First-principles data

PBEsol run on GaAlAs2 (Cm) finished: directionally averaged hole effective mass (harmonic mean) = 0.157 m_0
PET-OMat-S (machine-learned potential) run on CoNiSi2Ge2 (P4/mmm), 2 + 2 superlattice finished: formation enthalpy = -0.29 eV/atom
PBE run on TaVCN (P3m1) finished: formation enthalpy = -0.65 eV/atom
PBEsol run on CoNiGeSi (Pmm2) finished: density of states within about 0.4 eV of the Fermi energy = 0.538 states/eV per atom
PBE run on NbWGeSi3 (Cm) finished: density of states within about 0.4 eV of the Fermi energy = 0.262 states/eV per atom
PBE run on zinc blende AlAs finished: Vickers hardness (empirical model) = 6.010 GPa, polycrystalline longitudinal sound velocity = 5.788 km s⁻¹, speed of sound (shear waves, polycrystal) = 3.328 km s⁻¹, elastic Debye temperature θD = 383.9 K [lab value: microindentation hardness 4.8 GPa, longitudinal speed of sound 5.7 km/s (approximate, derived from GaAs/AlAs superlattice line frequencies with elastic model, along growth axis, Raman folded acoustic phonons), Debye temperature 417 K (sphalerite)]
PBEsol+D3 run on HgZnSeS (R3m), 1 + 1 superlattice finished: compression modulus = 64 GPa
PBEsol run on ZrTaW (Imma) finished: formation enthalpy = 0.29 eV/atom
PBE run on ScInO3 (P63/mmc) (remark: doubtful: it includes the strain energy of another functional's geometry) finished: formation enthalpy = -2.48 eV/atom
MACE-MPA-0 (machine-learned potential) run on Fe2CoNiB4 (Pm), 1 + 1 superlattice finished: compression modulus = 250 GPa
PET-OMat-S+D3(BJ) (machine-learned potential) run on Mo2S2TeSe (R3m), 2 + 2 superlattice finished: formation enthalpy = -0.71 eV/atom
PET-OMAD-S (machine-learned potential) run on YAuZn (I4mm) finished: second-order elastic constant C44 = 19.33 GPa, maximum phonon frequency at Γ (simulation cell) = 193.2 cm-1
LDA run on TiSnSi2Ge4 (P-42m), 1 + 1 superlattice (remark: doubtful: it includes the strain energy of another functional's geometry) finished: formation enthalpy = 0.23 eV/atom
PBE+D3(BJ) run on ZnCdSeTe (P-4m2), 2 + 2 superlattice finished: directionally averaged hole effective mass (harmonic mean) = 0.156 m_0
PBEsol run on HfSnH4 (R-3m) finished: calculated Eg = 0.00 eV
PBE run on PbSnSTe (P4/mmm) finished: calculated Eg = 0.00 eV